Computed values

MgTi4O8 (I-4m2), neutral O vacancy (3-fold site), 26-atom cell
functional: GFN1-xTB (tight binding)
near-Fermi-level density of states (DOS, window half-width ≈ 0.4 eV): 0.941 states/eV per atom

MgTiFe4 (F-43m), substitutional Ag on the Mg site, 1 in 4
functional: DFT-LDA
remark: doubtful
near-Fermi-level density of states (DOS, window half-width ≈ 0.4 eV): 1.017 states/eV per atom
spin polarisation near the Fermi level: -5.48 %
total magnetic moment per cell: 22.68 μB
largest local magnetic moment (spin contribution): 1.637 μB